Calculated properties

TaFeB3 (Cmcm) by r2SCAN => ρλ figure of merit along the worst transport axis 23.0 ×10⁻¹⁶ Ω m²